Computed values

With r2SCAN meta-GGA, we obtain for a Ga atom (bonded to 4 O; 3.05 Å from the defect) at an O vacancy holding two H (charge 0; as two H on metals; the missing O was bonded to 1 In, 1 Ga and 1 Zn; nearest metals Zn at 2.1 Å, In at 2.1 Å, Zn at 2.7 Å, Ga at 3.0 Å and Ga at 3.1 Å) in a-InGaZnO4 obtained at a quenching rate of 3 K ps⁻¹ (remark: not checked against measurements; a learned potential made the glass; with the core hole its sign may differ) an initial-state Ga 1s core-level binding energy shift relative to the Ga average in the defect-free film of -0.31 eV and a change in the atom's initial-state Ga 1s binding energy on introducing the defect of -0.51 eV.